When C1 Ca2 Lu2 Sb2 [I4/mmm, #139] is calculated with r2SCAN+rVV10, the ΔE$_f$ is -1.09 eV per atom.
When Fe1 Pt5 [P4/mmm, #123] is calculated with DFT (r2SCAN), the first-neighbor distance r(Fe–Pt) is 2.66 Å and the nearest-neighbour Pt–Pt distance is 2.75 Å.
When Cs2 F7 Fe2 O8 P3 [Aea2, #41] is calculated with r2SCAN+U, the avg. Bader charge (Cs) is 0.94 e, the avg. Bader charge (Fe) is 2.11 e, the avg. Bader charge (P) is 3.91 e, the avg. Bader charge (O) is -1.52 e and the avg. Bader charge (F) is -0.81 e.
We ran DFT (r2SCAN) on Ca4 In1 Ir1 [P$\bar{1}$, #2] and found that its volume is 29.7 Å³ per atom.